Simulation summary

compound, symmetry, case, experiment, theory, remark, surface energy [J/m2]
rhombohedral Ba1 Te2 Tl2 (0001) surface, R-3m, -, -, r²SCAN+rVV10, -, 0.23
hexagonal As3 N1 Nb4 (10-12) surface, P6_3/mmc, -, -, r²SCAN, -, 1.78
monoclinic Be2 Cl1 F7 (1 1 1) surface, Cc, -, -, r²SCAN+rVV10, may be polar, 0.55
InTaS2, P-6m2, (0001) surface, -, r²SCAN, -, 0.29
orthorhombic Sb2 Sn1 (0 0 1) surface, Cmmm, -, -, r²SCAN+rVV10, -, 0.52
orthorhombic As2 Cd1 Ga4 Se4 (0 2 1) surface, C222, -, -, r²SCAN+rVV10, -, 0.66
tetragonal As4 Cd1 Sn2 Zn1 (1 1 6) surface, I-4, -, -, r²SCAN+rVV10, -, 0.80
tetragonal B1 Co5 Ge2 (1 1 0) surface, I4/mcm, -, -, r²SCAN, -, 1.58
hexagonal Sn1 Te1 (10-12) surface, P6_3mc, -, -, r²SCAN+rVV10, -, 0.38
hexagonal Ca1 P2 Sn1 Zn1 (20-21) surface, P6_3mc, -, -, r²SCAN+rVV10, may be polar, 0.93
hexagonal Ir1 Mg2 Sn1 (10-10) surface, P6_3/mmc, -, -, r²SCAN, -, 1.22
cubic Co7 Fe8 Ni1 (1 0 0) surface, Pm-3m, -, -, r²SCAN, -, 2.79
orthorhombic Ir1 Nb6 Si1 (1 1 0) surface, Pmna, -, -, r²SCAN, -, 2.50
hexagonal Pb1 Rh3 Sn2 (10-10) surface, P-62m, -, -, r²SCAN, -, 1.28
Sc2PdB3C3Bi, R3, (0001) surface, -, r²SCAN, -, 1.47
BeMoO4, F-43m, (301) surface, -, r²SCAN, -, 0.44
Suzuki-type Na6MgCl8 (2 1 1) surface, -, -, -, r²SCAN, -, 0.40
cubic C1 Ru3 Ta1 (2 1 1) surface, Pm-3m, -, -, r²SCAN, -, 2.15
triclinic B1 F6 P1 (2 0 1) surface, P1, -, -, r²SCAN+rVV10, -, 0.11
hexagonal ordered In0.25Ga0.75N (21-30) surface, P6_3mc, -, -, r²SCAN, -, 1.75
rhombohedral Li2 Na2 Zn15 (0001) surface, R-3m, -, -, r²SCAN, -, 0.91
triclinic Br1 F5 Sr1 (1 0 -1) surface, P-1, -, -, r²SCAN, -, 0.22
RuAl3, I4/mmm, (213) surface, -, r²SCAN, -, 1.22
trigonal Cd2 Mg4 S5 Se1 (11-21) surface, P3m1, -, -, r²SCAN, -, 0.61
trigonal Al1 As1 Ge2 Si2 (11-20) surface, P3m1, -, -, r²SCAN, -, 1.20
Fe7Ru2Si9, P-3m1, "(11-20) surface, no spin", -, r²SCAN, -, 1.80
LiMnCuAl, F-43m, (111) surface, -, r²SCAN, -, 1.38
cubic Si (5 3 2) surface, Ia-3, -, Si (Fd-3m): surface energy = 1.24 J/m², r²SCAN, perhaps lowered by a distortion, 1.25
tetragonal In1 Mg1 Rh1 (1 1 1) surface, P4_2/mmc, -, -, r²SCAN, -, 1.34
orthorhombic Al1 C4 N1 Si4 (1 5 0) surface, Cmc2_1, -, -, r²SCAN, -, 2.54
HgCd3S4, P-43m, (210) surface, -, r²SCAN+rVV10, -, 0.58
LaMnB4, Cmmm, (111) surface, -, r²SCAN, -, 1.80